ZrCuSiAs-type AsLaOZn by r²SCAN -> magnitude of e²qQ/h at the Zn site 2.22 MHz, position of the highest-frequency peak in the zinc NQR spectrum 0.665 MHz, arsenic electric field gradient (V_zz) -0.64 ×10²¹ V/m², electric field gradient asymmetry η at the arsenic nucleus 0.00, magnitude of e²qQ/h at the As site 4.78 MHz, position of the highest-frequency peak in the arsenic NQR spectrum 2.39 MHz
Cd[B(OH)4]2·2H2O (P2/c, No. 13) by r2SCAN+rVV10 -> O 2p orbital occupancy per atom 5.0, O 2p-band center vs. VBM (occupied states) -2.96 eV
HfRb2S6U (R-3m, No. 166) by r2SCAN+rVV10 -> mean Bader atomic volume of rubidium 28.0 Å³, mean Bader atomic volume of uranium 17.2 Å³, mean Bader atomic volume of hafnium 12.2 Å³, mean Bader atomic volume of sulfur 31.3 Å³
GeLa6Zn (I4/mmm, No. 139) by r²SCAN -> La 5d orbital occupancy per atom 2.4, E_F-referenced center of mass of the occupied La 5d partial DOS -1.21 eV, La 4f orbital occupancy per atom 0.1, E_F-referenced center of mass of the occupied La 4f partial DOS -0.87 eV, Zn 3d orbital occupancy per atom 9.9, E_F-referenced center of mass of the occupied Zn 3d partial DOS -7.34 eV